1. GaN, Li(Ga)-Be(i) pair, charge +1, spin 1/2, about Cs symmetry, nucleus: N with 1 Li at 1.93 Å and 3 Ga at 1.95 to 2.03 Å, with the most spin: HSE06 isotropic ¹⁴N hfcc 25.0 MHz, nitrogen-14 anisotropic hyperfine parameter (A∥ − a)/2 35.7 MHz, ¹⁴N nuclear quadrupole coupling constant 4.41 MHz, EFG asymmetry parameter η 0.09, site spin magnetisation (Voronoi-cell integration) 0.758 electrons, spin-up minus spin-down s occupation in the atom's PAW sphere 0.019 electrons
2. bare alpha-MoO3(010), ligand transfer O* + GeF4 → O-GeF3* + F*, which hands F to a top Mo atom (originally bonded to 6 O), cell area 1.29 nm²: r2SCAN+rVV10 (remark: the slab may be too thin) change in zero-point energy from the adsorbed state to the transition state 0.01 eV, ΔZPE of the transition state relative to the separated reactants 0.03 eV, zero-point energy correction to the pre-reaction adsorption energy 0.02 eV, zero-point vibrational energy correction to the reaction energy, separated reactants to product 0.04 eV
3. uncovered monoclinic HfO2 (001), etch step Br2(g) → Br (on 1 Hf and 1 O) + Br (on 2 Hf), with the surface's Hf-O formed, and Hf-O parted (Br2 breaking its Br-Br bond), cell area 1.06 nm²: ωB97M-V//r2SCAN+rVV10 (remark: not checked against measurements; a higher saddle may lie on the way; the saddle covers only a later part of the step; the saddle covers only part of the step; the surface is metastable, as it has a lower form) energy barrier for the back reaction 0.47 eV
4. wurtzite AlN in P63mc, O on N's site next to Zn on Al's site, charge +1, spin 1/2, about Cs symmetry, nucleus: Zn with 3 N at 1.92 to 2.13 Å and 1 O at 2.15 Å, part of the defect, 2.13 Å from the atom with the most spin: PBEsol on HSE06 geometries (remark: the isotropic part lacks core polarization) isotropic hyperfine coupling constant of ⁶⁷Zn -24.4 MHz, b(⁶⁷Zn) (hyperfine convention A∥ = a + 2b) 7.06 MHz
5. cyclo[CH(CH3)CH2CH2CH2CH2]* on Ir(100): detailed balance with unit sticking on r2SCAN+rVV10//rev-vdW-DF2 (remark: the same calculation in rev-vdW-DF2 missed its lab check on binding energies) log10 k_des (s⁻¹) at 200 °C 5.6, log10 k_des (s⁻¹) at 300 °C 7.5, log10 k_des (s⁻¹) at 400 °C 8.8
6. reaction Ni(CH2CHCH2)(Cp)* → Ni(cyclo[CCHCHCHCH])(CH2CHCH2)* + H* on Ni/Si-terminated NiSi(111) precovered with 4.3 I per nm², A = 1.16 nm²: RPBE//rev-vdW-DF2 (remark: the barrier may be too high, as the path starts above the reactants' lowest state; the layer rearranges into a higher form than its reference, and a lower one may exist; any barrier to entering the layer is left out) transition-state energy relative to the gas-phase reactant 1.84 eV
7. t-HfO2:Ho (P42/nmc) with 18.8% Ho on the cation sublattice and 4.69% charge-compensating V_O on the O sublattice, zero pressure, one Hf26Ho6O61 SQS: r2SCAN (remark: the same calculation in r2SCAN+rVV10 missed its lab check; the polar phase is strongly distorted; the tetragonal cell is distorted, and is tetragonal only on average; nearer to cubic than to tetragonal) ΔE vs. Pca2_1 -47.3 meV per formula unit
8. HfO2:Y (Pca2₁, 6.25% cation-site substitution, 1.56% of O sites vacant for charge balance), (111) layer under equibiaxial strain of +1%, one Hf30Y2O63 special quasi-random cell, domain-wall-free switching with interchange of spacer and polar sublayers: HSE06 on r2SCAN+rVV10 geometries (remark: another path to the same state is lower) calculated bandgap (at the transition state) 5.2 eV
9. ALD surface step MoO2I2* + B* → MoO2I* + BI* on Mo(321) with 16.2 nm⁻² of preadsorbed B, A = 1.11 nm²: optB88-vdW//rev-vdW-DF2 (remark: the same calculation in rev-vdW-DF2 missed its lab check on clean surfaces' barriers; it may split as it lands; the search may have missed a lower arrangement of the layer) energy barrier measured from the isolated adsorbed reactants 0.62 eV
10. breaking of the Si-O bond in a cluster model of SiGe, SiH2(GeH3)-OH, on reaction with HF2⁻ in the aqueous phase, associative pathway, 3 additional explicit waters, etchant concentration 1 mol/L: r2SCAN-D4/SMD//B3LYP-D4 (remark: this method missed its lab check; rough, as its top isn't a saddle) activation free energy at 25 °C (largest rise from the reactants or any earlier minimum) 47.3 kJ mol⁻¹, log10 of the pseudo-first-order Eyring rate constant per bond in s⁻¹ at 25 °C and 1 mol/L etchant 4.5
11. amorphous In-Zn oxide (In:Zn = 1:2), O atom (bonded to 1 In and 3 Zn; 3.42 Å from the defect) at an O vacancy (charge +2; the missing O was bonded to 2 In and 2 Zn; nearest metals Zn at 2.1 Å, Zn at 2.3 Å, In at 2.4 Å, In at 2.4 Å and Zn at 2.8 Å): LAK on r2SCAN geometries (remark: such values missed their lab check; a learned potential made the glass; includes a lasting rearrangement of the glass) ¹⁷O QCC (C_Q) -1.78 MHz
12. HfB2 in P6/mmm, Rh on B's site: r2SCAN Rh Bader charge -1.50 e, magnetic moment on the Rh atom 0 μ_B, relaxation volume 16.4 Å3, nearest Rh–B separation 2.01 Å, nearest Rh–Hf separation 2.59 Å